HSE06 hybrid DFT gives Pt2Mo [#71] (under uniaxial strain of -1% in the [100] direction) a computed band gap of 0.0 eV.